First-principles data

Li7Mg6Pd6AgSn7 (R3), wavelength: 633, thickness: 10; r2SCAN+rVV10; contrast of the reflectance between polarisations at 633 nm: 2 points; redness a* less yellowness b*: 67
Mg₄ZrN₃ (R3̄m, #166); r2SCAN meta-GGA; contrast of the reflectance between polarisations at 633 nm: 20 points; mean ε2 of the transitions between bands from 800 to 2500 nm: 12.7; mean absorption of a small sphere in water from 700 to 1350 nm: 14.1 μm² per μm³; mean absorption of a small sphere in water from 400 to 700 nm: 20.2 μm² per μm³
Be12SiB6 (Cm), wavelength: 633, thickness: 10; GGA-PBEsol; contrast of the reflectance between polarisations at 633 nm: 15 points; redness a* less yellowness b*: 50
Sr₃NdGe₄O₁₂ (P4/mmm, #123); r2SCAN+rVV10; contrast of the reflectance between polarisations at 633 nm: 0 points; mean ε2 of the transitions between bands from 800 to 2500 nm: 0.1; mean absorption of a small sphere in water from 700 to 1350 nm: 36.9 μm² per μm³; mean absorption of a small sphere in water from 400 to 700 nm: 1.1 μm² per μm³
Li₇MgCu₄Ge₄ (P4̄3m, #215), wavelength: 633, thickness: 10; GGA-PBEsol; contrast of the reflectance between polarisations at 633 nm: 0 points; redness a* less yellowness b*: 27
Cs₂Au₆Br (P3̄, #147), wavelength: 633, thickness: 10; r2SCAN meta-GGA; contrast of the reflectance between polarisations at 633 nm: 38 points
Sc₃Zr₃TaN₈ (R3̄m, #166); r2SCAN meta-GGA; contrast of the reflectance between polarisations at 633 nm: 3 points
Rb₁₀Ag₃O₄ (R3̄m, #166); r2SCAN+rVV10; contrast of the reflectance between polarisations at 633 nm: 36 points
Ca₂YC₆ (I4/mmm, #139); r2SCAN meta-GGA; contrast of the reflectance between polarisations at 633 nm: 33 points; mean ε2 of the transitions between bands from 800 to 2500 nm: 4.7; mean absorption of a small sphere in water from 700 to 1350 nm: 34.9 μm² per μm³; mean absorption of a small sphere in water from 400 to 700 nm: 9.1 μm² per μm³
Sm₈Bi₃O₉ (I4̄m2, #119); r2SCAN meta-GGA; contrast of the reflectance between polarisations at 633 nm: 41 points; redness a* less yellowness b*: 42
K₁₄Cu₃₀Au₁₅ (P4/mmm, #123), wavelength: 633, thickness: 10; r2SCAN meta-GGA; contrast of the reflectance between polarisations at 633 nm: 1 points; redness a* less yellowness b*: 7.0
LaPt₂O₄ (P4₂/mmc, #131); r2SCAN meta-GGA; contrast of the reflectance between polarisations at 633 nm: 12 points; mean ε2 of the transitions between bands from 800 to 2500 nm: 6.1; mean absorption of a small sphere in water from 700 to 1350 nm: 29.0 μm² per μm³; mean absorption of a small sphere in water from 400 to 700 nm: 7.6 μm² per μm³
Ga₈Sn₂O₁₅ (C2/c, #15), wavelength: 633, thickness: 10; r2SCAN meta-GGA; contrast of the reflectance between polarisations at 633 nm: 24 points; mean absorption of a small sphere in water from 400 to 700 nm: 10.3 μm² per μm³; mean absorption of a small sphere in water from 700 to 1350 nm: 3.7 μm² per μm³; mean ε2 of the transitions between bands from 800 to 2500 nm: 0.2
Nd₃N₂S (P3̄m1, #164); r2SCAN meta-GGA; contrast of the reflectance between polarisations at 633 nm: 29 points; mean ε2 of the transitions between bands from 800 to 2500 nm: 7.9; mean absorption of a small sphere in water from 700 to 1350 nm: 22.6 μm² per μm³; mean absorption of a small sphere in water from 400 to 700 nm: 10.3 μm² per μm³
Sc7Se8 (Fm-3m); r2SCAN meta-GGA; contrast of the reflectance between polarisations at 633 nm: 0 points; mean ε2 of the transitions between bands from 800 to 2500 nm: 4.1; mean absorption of a small sphere in water from 700 to 1350 nm: 29.3 μm² per μm³; mean absorption of a small sphere in water from 400 to 700 nm: 10.0 μm² per μm³
CaLaO₂ (I4₁/amd, #141); r2SCAN meta-GGA; contrast of the reflectance between polarisations at 633 nm: 11 points; mean ε2 of the transitions between bands from 800 to 2500 nm: 3.8; mean absorption of a small sphere in water from 700 to 1350 nm: 11.8 μm² per μm³; mean absorption of a small sphere in water from 400 to 700 nm: 47.9 μm² per μm³
KTe₂ (Immm, #71); r2SCAN meta-GGA; contrast of the reflectance between polarisations at 633 nm: 85 points
Sc₃Zr₂N₅ (I4/mmm, #139); r2SCAN+rVV10; contrast of the reflectance between polarisations at 633 nm: 20 points
CaScO₂ (Fd3̄m, #227); r2SCAN meta-GGA; contrast of the reflectance between polarisations at 633 nm: 0 points; mean ε2 of the transitions between bands from 800 to 2500 nm: 7.5; mean absorption of a small sphere in water from 700 to 1350 nm: 6.7 μm² per μm³; mean absorption of a small sphere in water from 400 to 700 nm: 64.3 μm² per μm³
Ge₂SbO₆ (P4₂/mnm, #136); r2SCAN+rVV10; contrast of the reflectance between polarisations at 633 nm: 12 points; mean ε2 of the transitions between bands from 800 to 2500 nm: 2.4; mean absorption of a small sphere in water from 700 to 1350 nm: 16.8 μm² per μm³; mean absorption of a small sphere in water from 400 to 700 nm: 10.7 μm² per μm³
Bi2Hg3TaF12 (P-1); r2SCAN+rVV10; contrast of the reflectance between polarisations at 633 nm: 80 points
Hf₃N₄H (P4mm, #99); r2SCAN meta-GGA; contrast of the reflectance between polarisations at 633 nm: 1 points; mean ε2 of the transitions between bands from 800 to 2500 nm: 0.9; mean absorption of a small sphere in water from 700 to 1350 nm: 32.0 μm² per μm³; mean absorption of a small sphere in water from 400 to 700 nm: 8.3 μm² per μm³
Ca₃Sc₄O₈ (R3̄m, #166); r2SCAN meta-GGA; contrast of the reflectance between polarisations at 633 nm: 16 points; mean ε2 of the transitions between bands from 800 to 2500 nm: 3.0; mean absorption of a small sphere in water from 700 to 1350 nm: 45.8 μm² per μm³; mean absorption of a small sphere in water from 400 to 700 nm: 6.1 μm² per μm³
ScTiN₂ (P4/nmm, #129); r2SCAN+rVV10; contrast of the reflectance between polarisations at 633 nm: 23 points